Simulation summary

VSiC₂ (P3m1, No. 156); PET-MAD-S 1.6 (machine-learned potential) (remark: without LO-TO splitting); maximum zone-center phonon frequency (no LO-TO splitting): 842 cm⁻¹
ScNbPS₂ (R3m, No. 160); PBE+D3(BJ); lattice parameter a: 3.503 Å; c lattice constant: 26.21 Å; ρ_calc: 4.165 g/cm^3; mean nearest-neighbor separation: 2.484 Å; minimum distance from P to its nearest neighbors: 2.524 Å; maximum first-shell P–neighbour separation r_max: 2.654 Å